[r2SCAN+rVV10] an O dangling bond (backed by one Al and one H) with F in place of the O near the interface of amorphous Al2O3 on monolayer WSe2, 0.8 Å into the amorphous Al2O3 from interface 2 (remark: one site in one model; includes a wider rearrangement of the stack; its depth differs with its charge; not checked against measurements): passivation reaction energy (negative if exothermic) exchanging atoms with F2 molecules and O2 molecules (Fermi level at mid-gap of monolayer WSe2) = -1.82 eV